Calculated properties

With r2SCAN+rVV10//rev-vdW-DF2, we obtain for HCOO* on Ru(0001) at an EtCp precoverage of 1.3 nm⁻² (cell cross-section 1.59 nm^2) (remark: the same calculation in rev-vdW-DF2 missed its lab check on clean surfaces; the clean surface's cell may differ in width) a change in adsorption energy from the clean surface (positive if weaker) of -0.10 eV.
Calculations on adsorbed H atom on H-precovered Rh(111), precoverage 5.1 × 10¹⁴ cm⁻² (cell cross-section 1.57 nm^2) with RPBE//rev-vdW-DF2 (remark: the same calculation in rev-vdW-DF2 missed its lab check on clean surfaces; the clean surface's cell may differ in width) yield a change in adsorption energy from the clean surface (positive if weaker) of 0.03 eV.
Calculations on Ir(EtCp)(chd) adsorbed on Ir(111) precovered with 7.4 O per nm² (1.61 nm² cell, chd: 1,3-cyclohexadiene) with r2SCAN+rVV10//rev-vdW-DF2 (remark: the same calculation in rev-vdW-DF2 missed its lab check on clean surfaces; includes a transfer of charge that depends on the cell, and is probably overstated; an adsorbed state may be short-lived; it binds differently on the clean surface) yield a change in adsorption energy from the clean surface (positive if weaker) of 0.31 eV.
With RPBE//rev-vdW-DF2, we obtain for MoBr4(ads) on Br-precovered Mo(110) with an Br areal density of 5.3 × 10^14 cm⁻² (cell cross-section 1.12 nm^2) (remark: the same calculation in rev-vdW-DF2 missed its lab check on clean surfaces; it may split as it lands; an adsorbed state may be short-lived) a change in adsorption energy from the clean surface (positive if weaker) of 3.53 eV.
Calculations on Al(C2H5)3_ad on the NiAl(110) facet terminated by both Al and Ni and already bearing C2H5 at a surface density of 5.3 nm⁻² (cell cross-section 0.94 nm^2) with rev-vdW-DF2 (remark: this method missed its lab check on clean surfaces; the layer rearranges into a lower form than its reference; an adsorbed state may be short-lived; it binds differently on the clean surface) yield a change in adsorption energy from the clean surface (positive if weaker) of 0.55 eV.